- low-density amorphous InGaZnO$_4$ (5.24 g/cm³), O atom (bonded to 2 In and 1 Ga; 2.53 Å from the defect) at interstitial H (charge -1; as a hydroxyl; nearest metals Ga at 2.4 Å, Zn at 2.5 Å, Ga at 3.1 Å, Ga at 3.6 Å and Zn at 3.6 Å): HSE06 on r2SCAN geometries (remark: such values missed their lab check; a learned potential made the glass; it may ionize in a larger cell; metals trap two of the electrons, and in HSE06 such forms are almost never as stable as charge +1; includes a lasting rearrangement of the glass) ¹⁷O quadrupole coupling constant (C_Q) -5.38 MHz